Fe2CoInN (#123) by r²SCAN => indium electric field gradient (Vzz) -0.58 ×10²¹ V/m², electric field gradient asymmetry η at the indium nucleus 0.00, magnitude of e²qQ/h at the In site 10.8 MHz, max. NQR freq. (In) 1.79 MHz, nitrogen electric field gradient (Vzz) 1.27 ×10²¹ V/m², electric field gradient asymmetry η at the nitrogen nucleus 0.00
NaLiBa2Br6 (P21/c) by r2SCAN+rVV10 => sodium electric field gradient (Vzz) 0.47 ×10²¹ V/m², electric field gradient asymmetry η at the sodium nucleus 0.62, magnitude of e²qQ/h at the Na site 1.19 MHz, max. NQR freq. (Na) 0.635 MHz, lithium electric field gradient (Vzz) -0.062 ×10²¹ V/m², electric field gradient asymmetry η at the lithium nucleus 0.89
Tl2ZnSnF6 (R-3) by r²SCAN => thallium electric field gradient (Vzz) -0.74 ×10²¹ V/m², electric field gradient asymmetry η at the thallium nucleus 0.00, zinc electric field gradient (Vzz) -0.29 ×10²¹ V/m², electric field gradient asymmetry η at the zinc nucleus 0.00, magnitude of e²qQ/h at the Zn site 0.855 MHz, max. NQR freq. (Zn) 0.257 MHz
Cs2KHgCl5 (#36) by r2SCAN+rVV10 => potassium electric field gradient (Vzz) 1.70 ×10²¹ V/m², electric field gradient asymmetry η at the potassium nucleus 0.61, magnitude of e²qQ/h at the K site 2.48 MHz, max. NQR freq. (K) 1.31 MHz
Li2CuFeO4 (#10) by r2SCAN+U => copper electric field gradient (Vzz) -1.33 ×10²¹ V/m², electric field gradient asymmetry η at the copper nucleus 0.40, magnitude of e²qQ/h at the Cu site 7.07 MHz, max. NQR freq. (Cu) 3.63 MHz, iron electric field gradient (Vzz) 1.23 ×10²¹ V/m², electric field gradient asymmetry η at the iron nucleus 0.25
Zn2Sn2SbAs3 (#5) by r2SCAN+rVV10 => antimony electric field gradient (Vzz) -27.0 ×10²¹ V/m², electric field gradient asymmetry η at the antimony nucleus 0.59, magnitude of e²qQ/h at the Sb site 355 MHz, max. NQR freq. (Sb) 100 MHz
TiRhPd (#194) by r²SCAN => palladium electric field gradient (Vzz) -2.67 ×10²¹ V/m², electric field gradient asymmetry η at the palladium nucleus 0.00, magnitude of e²qQ/h at the Pd site 42.7 MHz, max. NQR freq. (Pd) 12.8 MHz
Cs2OsO3 (#194) by r2SCAN+rVV10 => oxygen electric field gradient (Vzz) 3.33 ×10²¹ V/m², electric field gradient asymmetry η at the oxygen nucleus 0.83, magnitude of e²qQ/h at the O site 2.06 MHz, max. NQR freq. (O) 0.562 MHz
Rb3TaTe2S2 (#42) by r2SCAN+rVV10 => sulfur electric field gradient (Vzz) -1.76 ×10²¹ V/m², electric field gradient asymmetry η at the sulfur nucleus 0.66, magnitude of e²qQ/h at the S site 2.95 MHz, max. NQR freq. (S) 1.58 MHz
Sc3Pd2Ga (#123) by r²SCAN => gallium electric field gradient (Vzz) -3.20 ×10²¹ V/m², electric field gradient asymmetry η at the gallium nucleus 0.00, magnitude of e²qQ/h at the Ga site 13.3 MHz, max. NQR freq. (Ga) 6.63 MHz
CrFe2Ni (I-4m2) by r²SCAN => chromium electric field gradient (Vzz) -0.87 ×10²¹ V/m², electric field gradient asymmetry η at the chromium nucleus 0.00, magnitude of e²qQ/h at the Cr site 3.16 MHz, max. NQR freq. (Cr) 1.58 MHz, nickel electric field gradient (Vzz) -1.03 ×10²¹ V/m², electric field gradient asymmetry η at the nickel nucleus 0.00
HfNbAg (P4/nmm) by r²SCAN => hafnium electric field gradient (Vzz) 7.04 ×10²¹ V/m², electric field gradient asymmetry η at the hafnium nucleus 0.00, magnitude of e²qQ/h at the Hf site 573 MHz, max. NQR freq. (Hf) 123 MHz, niobium electric field gradient (Vzz) 5.28 ×10²¹ V/m², electric field gradient asymmetry η at the niobium nucleus 0.00
WTe4Cl (#2) by r2SCAN+rVV10 => tungsten electric field gradient (Vzz) -5.51 ×10²¹ V/m², electric field gradient asymmetry η at the tungsten nucleus 0.61, chlorine electric field gradient (Vzz) 9.93 ×10²¹ V/m², electric field gradient asymmetry η at the chlorine nucleus 0.61, magnitude of e²qQ/h at the Cl site 19.6 MHz, max. NQR freq. (Cl) 10.4 MHz
Ag4Si (#114) by r²SCAN => silver electric field gradient (Vzz) -6.56 ×10²¹ V/m², electric field gradient asymmetry η at the silver nucleus 0.67, silicon electric field gradient (Vzz) 0.92 ×10²¹ V/m², electric field gradient asymmetry η at the silicon nucleus 0.00
KLiBiCl5 (#15) by r2SCAN+rVV10 => potassium electric field gradient (Vzz) 2.12 ×10²¹ V/m², electric field gradient asymmetry η at the potassium nucleus 0.49, magnitude of e²qQ/h at the K site 3.09 MHz, max. NQR freq. (K) 1.61 MHz, lithium electric field gradient (Vzz) 0.031 ×10²¹ V/m², electric field gradient asymmetry η at the lithium nucleus 0.62
TiS2Cl2 (#12) by r2SCAN+rVV10 => titanium electric field gradient (Vzz) 1.81 ×10²¹ V/m², electric field gradient asymmetry η at the titanium nucleus 0.56, magnitude of e²qQ/h at the Ti site 10.8 MHz, max. NQR freq. (Ti) 2.24 MHz, chlorine electric field gradient (Vzz) 8.51 ×10²¹ V/m², electric field gradient asymmetry η at the chlorine nucleus 0.95
BaAg6Cl12 (#148) by r2SCAN+rVV10 => silver electric field gradient (Vzz) -1.26 ×10²¹ V/m², electric field gradient asymmetry η at the silver nucleus 0.44, barium electric field gradient (Vzz) 10.6 ×10²¹ V/m², electric field gradient asymmetry η at the barium nucleus 0.00, magnitude of e²qQ/h at the Ba site 60.4 MHz, max. NQR freq. (Ba) 30.2 MHz
Ba4AsS2 (Cmcm) by r2SCAN+rVV10 => arsenic electric field gradient (Vzz) -8.83 ×10²¹ V/m², electric field gradient asymmetry η at the arsenic nucleus 0.74, magnitude of e²qQ/h at the As site 66.4 MHz, max. NQR freq. (As) 36.1 MHz, sulfur electric field gradient (Vzz) -0.23 ×10²¹ V/m², electric field gradient asymmetry η at the sulfur nucleus 0.99
Ca2AgZnN (#11) by r²SCAN => nitrogen electric field gradient (Vzz) 3.25 ×10²¹ V/m², electric field gradient asymmetry η at the nitrogen nucleus 0.46, magnitude of e²qQ/h at the N site 1.61 MHz, max. NQR freq. (N) 1.39 MHz
Hf2ZrSnN (#63) by r²SCAN => hafnium electric field gradient (Vzz) 11.2 ×10²¹ V/m², electric field gradient asymmetry η at the hafnium nucleus 0.26, magnitude of e²qQ/h at the Hf site 909 MHz, max. NQR freq. (Hf) 193 MHz, zirconium electric field gradient (Vzz) 13.2 ×10²¹ V/m², electric field gradient asymmetry η at the zirconium nucleus 0.02
LaCo2AlC (Cmcm) by r²SCAN => carbon electric field gradient (Vzz) -2.78 ×10²¹ V/m², electric field gradient asymmetry η at the carbon nucleus 0.23
C15H11AgCl3N5O3 (P-1) by r2SCAN+rVV10 => silver electric field gradient (Vzz) 13.3 ×10²¹ V/m², electric field gradient asymmetry η at the silver nucleus 0.54
C10H8AgClN2 (#15) by r2SCAN+rVV10 => silver electric field gradient (Vzz) -12.2 ×10²¹ V/m², electric field gradient asymmetry η at the silver nucleus 0.07, nitrogen electric field gradient (Vzz) -7.41 ×10²¹ V/m², electric field gradient asymmetry η at the nitrogen nucleus 0.29, magnitude of e²qQ/h at the N site 3.66 MHz, max. NQR freq. (N) 3.01 MHz
Y2Ni3Al9 (#63) by r²SCAN => yttrium electric field gradient (Vzz) -1.34 ×10²¹ V/m², electric field gradient asymmetry η at the yttrium nucleus 0.75
BaMgZnGa (#160) by r²SCAN => gallium electric field gradient (Vzz) 2.25 ×10²¹ V/m², electric field gradient asymmetry η at the gallium nucleus 0.00, magnitude of e²qQ/h at the Ga site 9.31 MHz, max. NQR freq. (Ga) 4.66 MHz
Y3GeOS (P21/m) by r²SCAN => germanium electric field gradient (Vzz) 5.99 ×10²¹ V/m², electric field gradient asymmetry η at the germanium nucleus 0.20, magnitude of e²qQ/h at the Ge site 28.4 MHz, max. NQR freq. (Ge) 4.71 MHz, oxygen electric field gradient (Vzz) 0.44 ×10²¹ V/m², electric field gradient asymmetry η at the oxygen nucleus 0.11
C15 Laves phase GdRu2 (Fd-3m) by r²SCAN => gadolinium electric field gradient (Vzz) 0.00 ×10²¹ V/m², ruthenium electric field gradient (Vzz) -5.46 ×10²¹ V/m², electric field gradient asymmetry η at the ruthenium nucleus 0.00, magnitude of e²qQ/h at the Ru site 60.7 MHz, max. NQR freq. (Ru) 18.2 MHz
Ti5NbIn6 (#71) by r²SCAN => niobium electric field gradient (Vzz) 3.28 ×10²¹ V/m², electric field gradient asymmetry η at the niobium nucleus 0.04, magnitude of e²qQ/h at the Nb site 25.4 MHz, max. NQR freq. (Nb) 4.23 MHz
Ni4As3Se5 (#146) by r²SCAN => arsenic electric field gradient (Vzz) 19.5 ×10²¹ V/m², electric field gradient asymmetry η at the arsenic nucleus 0.12, magnitude of e²qQ/h at the As site 146 MHz, max. NQR freq. (As) 73.4 MHz
Ta2CoAs (#38) by r²SCAN => cobalt electric field gradient (Vzz) 6.76 ×10²¹ V/m², electric field gradient asymmetry η at the cobalt nucleus 0.69, magnitude of e²qQ/h at the Co site 68.7 MHz, max. NQR freq. (Co) 14.0 MHz, arsenic electric field gradient (Vzz) 4.45 ×10²¹ V/m², electric field gradient asymmetry η at the arsenic nucleus 0.66
BaCaTaN3 (#63) by r²SCAN => barium electric field gradient (Vzz) 15.9 ×10²¹ V/m², electric field gradient asymmetry η at the barium nucleus 0.25, magnitude of e²qQ/h at the Ba site 91.0 MHz, max. NQR freq. (Ba) 45.9 MHz, calcium electric field gradient (Vzz) 1.98 ×10²¹ V/m², electric field gradient asymmetry η at the calcium nucleus 1
Nb5Se4 (#87) by r²SCAN => selenium electric field gradient (Vzz) 4.96 ×10²¹ V/m², electric field gradient asymmetry η at the selenium nucleus 0.43